DFT results

crystal & space group & system & method & density of electronic states g(E) within roughly 0.4 eV on either side of the Fermi level [states/eV per atom] \\
\hline
NiCu5 & Amm2 & Vac(Cu) (q = 0) center (site 3 of 5), 36-atom host supercell & r2SCAN+rVV10 & 0.495 \\
La3Pt4Zn4 & C2/m & neutral La vacancy (12-fold site), 33-atom cell & PBEsol & 0.494 \\